Computed values

Formula  Space group  System  Theory  Remark  Result  experiment
ordered Si0.5Ge0.5  P3m1, no. 156  H_i⁰ center, germanium-rich, 32 atoms/cell  MACE-MPA-0 (machine-learned potential)  -  defect formation energy 1.01 eV  -
PtSnS4  C2/m, no. 12  2D slab, 2L  HSE06@PBE  -  computed band gap 1.84 eV  -
Mg2SSe  P-4m2  As substituting for Se, 1 in 8  PET-OMat-S (machine-learned potential)  -  substitution energy 2.69 eV  -
InN (indium(III) nitride)  F-43m, no. 216  -  AM05  doubtful  longitudinal speed of sound in a polycrystal 5.287 km/s; transverse speed of sound in a polycrystal 2.685 km/s; elastic Debye temperature 356.3 K  InN (P63mc): Debye temperature = 660 K (calorimetric, fit over narrow temperature range, heat capacity Debye fit)
Cd2MgSTe2  I-4m2, no. 119  Te_Cd⁰ center, 30-atom host supercell  PBE  -  mean outward shift of the defect site's first shell of neighbours 0.121 Å; largest shift of a host atom 0.356 Å  -
Al3B5N8  Cm, no. 8  -  LDA  doubtful: it includes the strain energy of another functional's geometry  energy of formation -1.34 eV per atom  -
TiZrN  Pmn2_1, no. 31  (100) surface, t_film = 6.3 Å  PBEsol  doubtful: it includes the strain energy of another functional's geometry  surface energy 2.54 J/m²  -
SnSi2O6  C2, no. 5  P_O center (site 2 of 3), site fraction 1/24  r2SCANh  -  computed widest gap near the Fermi level 2.748 eV; computed gap between filled and empty levels 2.748 eV; net spin moment of the cell 1 μB; largest spin moment on one atom 0.408 μB  -
ScAlO3  R3c  (11-20) surface, 5.1 Å film  PBE  -  surface energy 1.36 J/m²  -
θ-TaN  P-6m2  (11-20) surface, 8.8 Å film  PBE  -  work function 4.43 eV  TaN (phase not stated): work function = 4.3 eV (film, approximate, gate metal)
ordered PtS0.4Se1.6  P-3m1, no. 164  -  optB88-vdW  -  density of states within about 0.4 eV of the Fermi level 0.247 states/eV per atom  -
ordered MoS1.5Se0.5  Cm, no. 8  2D slab, number of layers: 1  PET-MAD-S 1.6 (machine-learned potential)  doubtful: it includes the strain energy of another functional's geometry  energy of formation -0.92 eV per atom  -